Calculated properties

AuCuSn$_{2}$ (P$\bar{3}$m1, trigonal), uniaxial strain ∥ [0001]: +3%
functional: DFT (LDA)
DOS within ~0.2 eV of E$_{F}$: 0.323 states/eV per atom
Fermi velocity averaged over the Fermi surface: 11.24 10⁵ m/s
uniaxial stress (+ tensile, − compressive): 3.857 GPa